DFT results

With DFT-HSE06, we obtain for the (110) surface plane of Ru2Ni2Cu in I4/mmm (5.5 Å thick film) a DOS near EF (about ±0.2 eV) of 0.507 states/eV per atom. With LAK, we obtain for a neutral O vacancy (site 3 of 6) in La2YScO6 in Pm (30-atom cell, from the pure elements) (remark: doubtful: it includes the strain energy of another functional's geometry) a defect formation enthalpy ΔHf of 6.65 eV. With MS-B86bl, we obtain for a neutral vacant P site (Va_P) (site 2 of 3) in Ga7P3As3Sb in Cm (pure-element reservoirs, 42-atom supercell) (remark: doubtful: it includes the strain energy of another functional's geometry) a defect formation enthalpy ΔHf of 3.18 eV. Calculations on MnCo4Ga5 in P4/mmm with DFT-PBEsol yield a net spin moment of 0.24 μB/atom. Calculations on substitutional Pt on the Mg site (Pt_Mg) in MgO2 in Pa-3 (6.25% Pt-doped) with DFT-r2SCAN (remark: doubtful: the cell's symmetry or starting geometry may have kept it from a lower structure) yield an a-axis length of 4.862 angstrom, an average distance from the dopant site to its 6 nearest neighbors of 2.217 angstrom and a volumetric strain based on volume per atom of 1.763 %. With DFT-r2SCAN, we obtain for a neutral In antisite on the Ga site (In_Ga) in La3In3Ga in P-1 (pure-element reservoirs, 28-atom supercell) a defect formation enthalpy ΔHf of 0.14 eV. With BEEF-vdW, we obtain for Ta5Nb3C8 in R-3m (remark: doubtful: it includes the strain energy of another functional's geometry) a formation energy per atom of -0.62 eV atom⁻¹. Calculations on substitutional Mg on the In site (Mg_In) in CaInGaF6 in P312 (16.7% Mg-doped) with DFT-r2SCAN yield a computed widest gap in the density of states around EF of 3.458 eV and a computed energy of the lowest unoccupied state relative to the highest occupied state of 0.000 eV. Calculations on the (110) surface plane of Hf2CN in P4/nmm (6.8 Å thick film) with DFT-HSE06 yield a computed band-gap energy of 0.00 eV. In the lab, Si (Fd-3m) shows a = 5.43 Å (diamond, 300 K) and a density of 2329 kg/m³ (diamond cubic, 298 K). Calculations on diamond cubic Si in Fd-3m with DFT-HSE06 yield an a-axis length of 5.440 angstrom, a ρ_calc of 2.318 g/cm^3, a mean NN distance of 2.355 angstrom and a minimum interatomic distance excluding H atoms of 2.355 angstrom. Calculations on the (101) surface plane of gamma-SrRh2As2 (7.6 Å thick film) with DFT-HSE06 yield a DOS near EF (about ±0.2 eV) of 0.211 states/eV per atom. Calculations on neutral interstitial O (O_i) in MnCu4Sn in Cm (36-atom host supercell) with DFT-HSE06 yield a total spin magnetic moment of the cell of 0.266 Bohr magnetons and a maximum spin magnetic moment on a single atom of 4.477 Bohr magnetons. With MACE-MPA-0+D3(BJ) (machine-learned potential), we obtain for a neutral vacant O site (Va_O) (next to 1 Hf and 2 Sn) in HfSnO4 in Pmmm (pure-element reservoirs, 24-atom supercell) a defect formation enthalpy ΔHf of 4.46 eV. Calculations on the (010) surface plane of GaAlAsSb in Pmc21 (14.4 Å thick film) with DFT-PBEsol yield an E_vac − E_CBM of 4.34 eV. With DFT-HSE06, we obtain for substitutional Sb on the Sn site (Sb_Sn) (11-fold site) in SrSn4 in C2/c (on 1 of 24 sublattice sites) a DOS near EF (about ±0.4 eV) of 0.412 states/eV per atom. With DFT-PBEsol, we obtain for Ta2Co3Au2 in R-3m a DOS near EF (about ±0.2 eV) of 0.792 states/eV per atom, an arithmetic mean of the Voigt and Reuss shear moduli of 58.82 GPa, a Young's modulus E in the Hill approximation of 161.0 GPa, a single-crystal elastic constant C11 of 307.5 GPa, a single-crystal elastic constant C12 of 217.0 GPa and a single-crystal elastic constant C13 of 126.5 GPa. With HSE06+D3(BJ), we obtain for Sc2GeBr2 in C2/m a computed band-gap energy of 0.32 eV. Calculations on a neutral Ge vacancy (site 9 of 11) in Sn4Ge11Si in P3m1 (48-atom cell, from the pure elements) with DFT-r2SCAN (remark: doubtful: a label or description may not fit the structure that was computed) yield a defect formation enthalpy ΔHf of 1.43 eV. With DFT-r2SCAN, we obtain for the (100) surface plane of CoPtPdNi in I-4m2 (7.5 Å thick film) a net spin moment of 0.98 μB/atom. With BLYP, we obtain for the (11-20) surface plane of MgBe2P2 in P-3m1 (9.1 Å thick film) (remark: doubtful: it includes the strain energy of another functional's geometry) a surface energy σ of 0.58 J/m^2. Calculations on PtCoNi6 in Pmm2 with DFT-r2SCAN yield an a-axis length of 4.096 angstrom, a cell parameter along the b axis of 5.044 angstrom, a c-axis lattice parameter of 4.354 angstrom, a ρ_calc of 11.19 g/cm^3, a mean NN distance of 2.461 angstrom and an average distance between Co and its 12 nearest neighbours of 2.499 angstrom. Experimentally, the (001) surface of Al (Fm-3m) has a work function of 4.41 eV (fcc, (001) face). Calculations on the (001) surface of Al in Fm-3m (6.0 Å film) with DFT-PBEsol yield a work function of 4.42 eV. Calculations on the (11-20) surface plane of Rb2NaMnH6 in P-3m1 (11.9 Å thick film) with rev-vdW-DF2 (remark: doubtful: it includes the strain energy of another functional's geometry) yield a surface energy σ of 0.31 J/m^2. With WC, we obtain for substitutional Au on the Co site (Au_Co) in CoPd2Al3 in P4/mmm (on 1 of 4 sublattice sites) (remark: doubtful) a total spin magnetic moment of the cell of 1.755 Bohr magnetons.